{"compound": "SiO2 on Si(001), model 2", "system": "Si dangling bond (backed by three Si, a model of the Pb1 centre) near the interface, 1.1 Å into the Si from interface 2, total charge 0, reaction: Si• + HF → Si-F + H", "method": "LC-ωPBE", "remark": "one path at one site in one model; an end point may not be fully relaxed; not checked against measurements", "asymptotic reaction energy (separated reactants to separated products) [eV]": 0.41}
{"compound": "a C dangling bond (backed by three Si, a C adatom over a second-layer C) near the interface of SiO2 on the polar faces of 4H-SiC", "system": "0.5 Å into the amorphous SiO2 from interface 1, the Si face, (0001), of 4H-SiC against SiO2, total charge 0, reaction: C• + HF → C-F + H", "method": "DFT (r2SCAN)", "remark": "one path at one site in one model; an end point may not be fully relaxed; not checked against measurements", "asymptotic reaction energy (separated reactants to separated products) [eV]": 1.24}
{"compound": "Ge dangling bond backed by two Si and one Ge near the interface of SiO2 on relaxed Si0.5Ge0.5(001)", "system": "0.9 Å into the Si0.5Ge0.5 from interface 1, total charge 0, reaction: Ge• + H2 → Ge-H + H", "method": "LC-ωPBE", "remark": "one path at one site in one model; the same calculation in HSE06 missed its lab check", "asymptotic reaction energy (separated reactants to separated products) [eV]": 1.12}
{"compound": "Si dangling bond bonded to two Si atoms and one Ge atom near the interface of a HfO2/SiO2 gate stack on strained Si0.75Ge0.25(001), Si0.75Ge0.25 at the in-plane lattice constant of Si", "system": "0.4 Å into the Si0.75Ge0.25 from interface 1, the upper (001) face of Si0.75Ge0.25 against SiO2, total charge 0, reaction: Si• + HCl → Si-Cl + H", "method": "LC-ωPBE", "remark": "one path at one site in one model; an end point may not be fully relaxed; not checked against measurements", "asymptotic reaction energy (separated reactants to separated products) [eV]": 0.39}
{"compound": "Ge dangling bond back-bonded to two Ge and one O near the Al2O3/Ge(001) interface", "system": "0.9 Å into the Ge from interface 1, the upper (001) face of Ge against Al2O3, total charge 0, reaction: Ge• + H2 → Ge-H + H", "method": "LC-ωPBE", "remark": "one path at one site in one model; not checked against measurements", "asymptotic reaction energy (separated reactants to separated products) [eV]": 1.21}
{"compound": "near-interfacial Ge DB with three back bonds to Si in a stack of SiO2 on strain-relaxed (001) Si0.75Ge0.25", "system": "0.5 Å into the Si0.75Ge0.25 from interface 2, total charge 0, reaction: Ge• + HF → Ge-F + H", "method": "hybrid DFT (HSE06)", "remark": "one path at one site in one model; not checked against measurements", "asymptotic reaction energy (separated reactants to separated products) [eV]": 1.21}
{"compound": "Si_2O≡Si dangling bond near the interface in Si(001)/SiO2/HfO2", "system": "0.6 Å into the Si from interface 1, the upper (001) face of Si against SiO2, total charge 0, reaction: Si• + H2 → Si-H + H", "method": "r²SCAN+rVV10", "remark": "one path at one site in one model; the same calculation in HSE06 missed its lab check", "asymptotic reaction energy (separated reactants to separated products) [eV]": 1.09}
{"compound": "a Ge dangling bond (backed by three Ge) near the interface of nitrided GeO2 on Ge(001)", "system": "0.9 Å into the Ge from interface 1, total charge 0, reaction: Ge• + H2 → Ge-H + H", "method": "hybrid DFT (HSE06)", "remark": "one path at one site in one model; not checked against measurements", "asymptotic reaction energy (separated reactants to separated products) [eV]": 1.50}